Simulation summary

TaNbCrRu (P4mm)
functional: HSE06
remark: without LO-TO splitting
highest Γ-point phonon frequency: 316 cm-1

TiOs (R-3m)
functional: PET-OMAD-S (machine-learned potential)
B_0: 234 GPa

Pb4MgS4Se (R-3m)
functional: MACE-MPA-0 (machine-learned potential)
volume: 26 Å³/atom

VCu3 (Pm-3m)
functional: MS1
enthalpy of formation: 0.1 eV per atom